Q: What does r2SCAN+rVV10 give for a free-standing (111) film of 2 cation layers cut from polar orthorhombic (Pca21) HfO2 (polar axis c, with 4 × (O replaced by 2 F) on each face per 45 Å² cell, faces named by its polarization as cut) (remark: not checked against measurements; the film left that phase as it relaxed, and what it became depends on the search; the phase may yet survive in DFT)?
A: The out-of-plane distance between metal-ion layers 1 and 2, numbered from the positively poled face is 3.223 Å.

Task: estimate the r2SCAN+rVV10 result for a free-standing (100) slab of polar orthorhombic (Pca21) ZrO2 with 6 cation layers (polar axis [001], H2O-covered surfaces (2 H2O/26 Å² each)) (remark: not checked against measurements).
Answer: cation-plane spacing d(1–2), numbered from the outermost plane, mean of top and bottom 2.659 Å, cation-plane spacing d(2–3), numbered from the outermost plane, mean of top and bottom 2.639 Å and cation-plane spacing d(3–4), numbered from the outermost plane, mean of top and bottom 2.639 Å

Q: What does r2SCAN+rVV10 give for a vacuum-separated Hf0.5Zr0.5O2 (100) slab containing 6 cation layers and constructed from the monoclinic structure (space group P21/c) (Hf and Zr ordered on alternate planes, bare 1×2 slab) (remark: not checked against measurements)?
A: The cation-plane spacing d(1–2), numbered from the outermost plane, mean of top and bottom is 2.203 Å, the cation-plane spacing d(2–3), numbered from the outermost plane, mean of top and bottom is 2.798 Å and the cation-plane spacing d(3–4), numbered from the outermost plane, mean of top and bottom is 2.245 Å.